MgSn2O3 (space group No. 12); SCAN; median optical transition energy E_med 5.035 eV
Pb4Sn4Se2Te3S3 (space group No. 6); r2SCAN; median optical transition energy E_med 2.134 eV
Th3As4 (space group I-43d); r2SCAN; median optical transition energy E_med 2.886 eV
Ca3SeC3 (space group P-6m2); HSE06; median optical transition energy E_med 6.318 eV
CaMg2V2O8 (space group No. 160); r2SCAN; median optical transition energy E_med 7.277 eV
LaBiO2Br2 (space group P4mm); evGW0@r2SCAN; median optical transition energy E_med 7.821 eV
BiYO3 (space group No. 33); HSE06; median optical transition energy E_med 7.779 eV
Te2SeSO8 (space group No. 8); PBEsol; median optical transition energy E_med 6.134 eV; energy of mixing ΔE_mix (reference states: TeSO4 and TeSeO4, both in space group Ima2) -1.042 meV/atom
KRbCa2As2 (space group No. 99); r2SCAN-L; median optical transition energy E_med 3.888 eV
InSb2O4Br (space group No. 123); rMS-RPBEl; median optical transition energy E_med 5.661 eV
YLuO3 (space group Pnma); r2SCAN; median optical transition energy E_med 9.259 eV
Sn4Ge6S2Te5Se3 (space group No. 6); r2SCAN (remark: doubtful: so small a gap may close between the k-points); median optical transition energy E_med 1.723 eV
KTaO3 (space group Pm-3m), As substituting for Ta, 25% As; r2SCAN (remark: doubtful: two programs disagree under PBEsol); median optical transition energy E_med 7.299 eV
Ca2MgTe3 (space group No. 71); TASK; median optical transition energy E_med 6.441 eV
Na2Sb2Se3S (space group No. 6); CAM-B3LYP; median optical transition energy E_med 6.418 eV
tetragonal SiS2, Ru_Si center, 1 of 8 replaced; r2SCAN; median optical transition energy E_med 5.931 eV